Computed values

Crystal; Symmetry; Theory; Theoretical band gap [eV]
Sc3O3(AsO4); R3m; DFT-HSE06; 6.25
SrCaNI; R3m; r2SCAN+rVV10; 2.45
SrCu2F6; C2/m; DFT-HSE06; 4.90
BaPt2As2; P21/m; DFT-HSE06; 0.00
Ba3CeS7; Imm2, orthorhombic; DFT-HSE06; 2.07
Ag2As3; C2/m, monoclinic; DFT-HSE06; 0.77
Ba3Cu2O4F2; I4/mmm, tetragonal; DFT-HSE06; 2.33
Li4Y3SbS8; R-3m; DFT-HSE06; 2.30
edenharterite TlPbAs3S6; -; DFT-HSE06; 2.44
Cs2KGdBr6; Fm-3m, cubic; r2SCAN+rVV10; 3.77
Zn3O(SO4)2; P21/m, monoclinic; DFT-HSE06; 5.62
K2Pd2UTe4; C2/m, monoclinic; r2SCAN+rVV10; 0.00